thermal ALD of NiSi on Ni/Si-terminated NiSi(111) from NiCp(NO), then SiH4, then H2, doses: 10 Pa for 2 s then 100 Pa for 10 s then 100 Pa for 10 s, with 5 s purges; a mean-field microkinetic model on rev-vdW-DF2 (worse than guessing on published processes) (remark: this model missed its lab check; the model has no sink for the precursor's carbon, so any that stays limits growth; saturation is unsure, as dense layers rebuild the surface; self-limited growth, off the film's composition, with solid SiO2 favoured); net GPC (Ni, 300 °C): 2.2 atoms/nm²; net GPC (Si, 300 °C): 4.3 atoms/nm²; net GPC (Ni, 400 °C): 0.44 atoms/nm²; net GPC (Si, 400 °C): 0.89 atoms/nm²